Q: What does r²SCAN give for Sc4SiGe3O14 [R-3m]?
A: The density is 4.961 g/cm³, the mean distance to the nearest neighbour is 1.898 Å, the lattice constant a is 6.755 Å, the lattice constant c is 16.51 Å, the mean distance from Si to its 6 nearest neighbours is 1.784 Å and the mean distance from Ge to its 6 nearest neighbours is 1.875 Å.

Q: What does GGA-PBEsol give for Ni₇PdCu₂Ag₂ [P1]?
A: The density is 9.954 g/cm³, the mean distance to the nearest neighbour is 2.487 Å, the lattice constant a is 4.448 Å, the lattice constant b is 5.770 Å, the lattice constant c is 6.278 Å and the mean distance from Pd to its 12 nearest neighbours is 2.588 Å.

Q: What does HSE06 give for Mg3SnSTe3 [Cm]?
A: The density is 4.915 g/cm³, the mean distance to the nearest neighbour is 2.794 Å, the lattice constant a is 13.87 Å, the lattice constant b is 4.132 Å, the lattice constant c is 7.273 Å and the β of the conventional cell is 100.5 °.

Q: What does HSE06 give for Ba2HgP2 [Cmc21]?
A: The density is 5.832 g/cm³, the mean distance to the nearest neighbour is 2.865 Å, the lattice constant a is 4.469 Å, the lattice constant b is 17.25 Å, the lattice constant c is 7.938 Å and the mean distance from P to its 2 nearest neighbours is 2.784 Å.

Task: estimate the r²SCAN result for Ni₃PdAl₄ [R3].
Answer: density 6.414 g/cm³, mean distance to the nearest neighbour 2.420 Å, mean distance from Pd to its 7 nearest neighbours 2.523 Å and mean distance from Ni to its 7 nearest neighbours 2.488 Å

Task: estimate the GGA-PBEsol result for Hg4Si3GeS4 [Cm].
Answer: density 7.178 g/cm³, mean distance to the nearest neighbour 2.530 Å, lattice constant a 10.32 Å, lattice constant b 6.662 Å, β of the conventional cell 92.37 ° and mean distance from Ge to its 3 nearest neighbours 2.494 Å

Q: What does r²SCAN give for Nb6CuPb [Pm-3]?
A: The density is 9.604 g/cm³, the mean distance to the nearest neighbour is 2.616 Å, the mean distance from Cu to its 12 nearest neighbours is 2.902 Å and the mean distance from Pb to its 12 nearest neighbours is 2.948 Å.

Task: estimate the HSE06 result for LaAlNb₂O₈ [P2].
Answer: density 5.537 g/cm³, mean distance to the nearest neighbour 1.926 Å, lattice constant a 4.943 Å, lattice constant b 5.667 Å, lattice constant c 5.140 Å and β of the conventional cell 92.41 °

Task: estimate the r²SCAN result for Cs₂CeIBr₅ [Cm].
Answer: density 4.284 g/cm³, mean distance to the nearest neighbour 3.058 Å, lattice constant a 13.94 Å, lattice constant b 7.947 Å, lattice constant c 6.523 Å and β of the conventional cell 90.76 °

Q: What does HSE06 give for CsIBr [Cm]?
A: The density is 3.401 g/cm³, the mean distance to the nearest neighbour is 3.203 Å, the lattice constant a is 9.602 Å, the lattice constant b is 7.178 Å, the lattice constant c is 9.635 Å and the β of the conventional cell is 92.27 °.

Task: estimate the r²SCAN result for CdN₆ [C2].
Answer: density 3.302 g/cm³, mean distance to the nearest neighbour 1.321 Å, lattice constant a 13.89 Å, lattice constant b 5.365 Å, lattice constant c 5.418 Å and β of the conventional cell 101.8 °
Experiment gives CdN6 (orthorhombic, Pbca) a density of 3.24 g/cm³ (298 K).

Task: estimate the r²SCAN result for IrRh₂Co₄Ni [I4/mmm].
Answer: density 11.60 g/cm³, mean distance to the nearest neighbour 2.579 Å, lattice constant a 5.273 Å, lattice constant c 7.131 Å, mean distance from Ni to its 12 nearest neighbours 2.598 Å and mean distance from Co to its 12 nearest neighbours 2.598 Å

Task: estimate the r²SCAN result for Nb₂Ru₄LiIn [P4/mmm].
Answer: density 9.774 g/cm³, mean distance to the nearest neighbour 2.682 Å, mean distance from Li to its 8 nearest neighbours 2.665 Å and mean distance from In to its 8 nearest neighbours 2.732 Å

Task: estimate the GGA-PBEsol result for YIr5 [P6/mmm].
Answer: density 17.11 g/cm³, mean distance to the nearest neighbour 2.686 Å, lattice constant a 5.228 Å, lattice constant c 4.304 Å and mean distance from Ir to its 6 nearest neighbours 2.623 Å

Q: What does GGA-PBEsol give for LaTiMnB₂ [F222]?
A: The density is 5.936 g/cm³, the mean distance to the nearest neighbour is 2.357 Å, the mean distance from Mn to its 4 nearest neighbours is 2.193 Å and the mean distance from Ti to its 4 nearest neighbours is 2.193 Å.

Q: What does r²SCAN give for ilmenite (FeTiO₃)?
A: The density is 4.893 g/cm³, the mean distance to the nearest neighbour is 1.935 Å, the lattice constant a is 5.088 Å, the lattice constant c is 13.78 Å and the mean distance from Fe to its 6 nearest neighbours is 2.094 Å.
Experimentally, FeTiO3 (R-3) has a density of 4.67 g/cm³ (ilmenite, average for natural mineral samples) and a = 5.088, c = 14.073 Å (ilmenite, 298 K).

Task: estimate the r²SCAN result for In₂BiSe₄ [Imma].
Answer: density 6.035 g/cm³, mean distance to the nearest neighbour 2.751 Å, lattice constant a 8.323 Å, lattice constant b 8.432 Å, lattice constant c 11.83 Å and mean distance from Se to its 4 nearest neighbours 2.842 Å

Q: What does r²SCAN give for Hf2Ti3MoSi4 [Pm]?
A: The density is 7.418 g/cm³, the mean distance to the nearest neighbour is 2.519 Å, the lattice constant a is 6.717 Å, the lattice constant b is 3.500 Å, the lattice constant c is 6.750 Å and the β of the conventional cell is 90.62 °.

Q: What does GGA-PBEsol give for CoNiPt₂ [P-1]?
A: The density is 16.31 g/cm³, the mean distance to the nearest neighbour is 2.544 Å, the lattice constant a is 4.608 Å, the lattice constant b is 5.220 Å, the lattice constant c is 5.230 Å and the mean distance from Ni to its 12 nearest neighbours is 2.627 Å.

Q: What does r²SCAN give for AlGa₄P₂As₃ [Cm]?
A: The density is 4.526 g/cm³, the mean distance to the nearest neighbour is 2.397 Å, the lattice constant a is 20.51 Å, the lattice constant b is 3.949 Å, the lattice constant c is 5.578 Å and the β of the conventional cell is 105.8 °.

Task: estimate the r²SCAN result for Li₆AgPdGa₄Al₆ [P-62m].
Answer: density 4.102 g/cm³, mean distance to the nearest neighbour 2.668 Å, lattice constant a 7.425 Å, lattice constant c 5.907 Å, mean distance from Pd to its 11 nearest neighbours 2.711 Å and mean distance from Ag to its 11 nearest neighbours 2.746 Å

Q: What does r²SCAN give for LuCuCoAsP [C222₁]?
A: The density is 9.066 g/cm³, the mean distance to the nearest neighbour is 2.399 Å, the lattice constant a is 5.531 Å, the lattice constant b is 9.755 Å, the lattice constant c is 5.477 Å and the mean distance from P to its 5 nearest neighbours is 2.266 Å.

Task: estimate the r²SCAN result for PdCuAg3Au3 [C2].
Answer: density 13.73 g/cm³, mean distance to the nearest neighbour 2.792 Å, mean distance from Au to its 12 nearest neighbours 2.869 Å and mean distance from Ag to its 12 nearest neighbours 2.868 Å

Task: estimate the r²SCAN result for Ti12Cu3Ni [I4/mmm].
Answer: density 5.496 g/cm³, mean distance to the nearest neighbour 2.708 Å, lattice constant a 5.787 Å, lattice constant c 14.86 Å, mean distance from Cu to its 12 nearest neighbours 2.746 Å and mean distance from Ni to its 12 nearest neighbours 2.732 Å